formula; space group; system; method; remark; work function [eV]; lab value
low-temperature Ni3Sn2; -; (100) face, 10.6 Å thick film; DFT (PBEsol); -; 4.59; -
Pb3SiC2; -; neutral lead-on-silicon antisite defect in a sheet, 24-atom simulation cell; RPBE; doubtful; 3.79; -
RuPt; P-6m2; (11-20) surface, 9.6 Å film; PBEsol+SOC; -; 4.94; -
A7 Sb; -; (11-20) face, 13.1 Å thick film; DFT (PBE); -; 4.29; Sb (R-3m): work function = 4.7 eV
TaTiRu2; -; (110) surface slab, approximately 9 Å thick; r2SCAN meta-GGA; -; 4.67; -
2H-Ag; -; (0001) face, 7.2 Å thick film; r2SCAN meta-GGA; -; 4.57; Ag (Fm-3m): work function = 4.74 eV
hcp Rh; P63/mmc; (0001) face, 6.5 Å thick film; rSCAN; -; 5.33; Rh (fcc, Fm-3m): work function = 4.68 eV (thermal work function)
BaRh2AsP; I4mm; (100) face, 7.9 Å thick film; DFT (PBEsol); -; 3.85; -
SnBiSbS4; -; neutral antimony vacancy in a sheet, 28-atom simulation cell; r2SCAN meta-GGA; doubtful; 5.77; -
MoAl2; Cmmm; (010) face, 6.1 Å thick film; PW91; -; 4.39; -
FeRu3; P63/mmc; (0001) face, 6.2 Å thick film; DFT (PBEsol); doubtful; 5.14; -
YVRu2; P4/mmm; (110) surface, 8.7 Å film; DFT (PBE); -; 3.67; -
NiCuAl2; Imm2; (100) face, 6.9 Å thick film; DFT (PBE); -; 4.40; -
CoNiCu; P3m1; (11-20) face, 3.7 Å thick film; r2SCAN meta-GGA; -; 4.35; -
CaNi2Ge2; I4/mmm; (100) face, 6.1 Å thick film; DFT (PBEsol); -; 3.90; -
NbTiN2; P3m1; (11-20) surface, 9.6 Å film; DFT (PBE); -; 3.45; -
β-Hg; -; (110) face, 13.4 Å thick film; DFT-LDA; -; 3.46; Hg (solid, R-3m): work function = 4.43 eV (polycrystal, 173 K)
HfTiGeSi3; -; (100) surface slab, around 9 Å in thickness, indices relative to the ordered structure's axes, outermost Ge exchanged for Pt; DFT-LDA; -; 4.34; -
PtNiGe2; Pmn21; (100) face, 3.6 Å thick film; WC; -; 4.95; -
SnPtSe4; -; neutral platinum vacancy in a sheet, -2% in-plane biaxial strain, 36-atom supercell; DFT-LDA; -; 5.66; -
CrFeCoSi; F-43m; (110) face, 6.0 Å thick film; DFT (PBE); doubtful; 4.68; -
PtNiAl2; Pmn21; (100) face, 8.2 Å thick film; DFT (PBEsol); -; 4.81; -
O'3-NaNiO2; C2/m; (100) face, 7.5 Å thick film; vdW-DF-cx; -; 5.61; -
C40 TaGe2; -; (0001) face, 13.5 Å thick film; r2SCAN meta-GGA; -; 4.44; -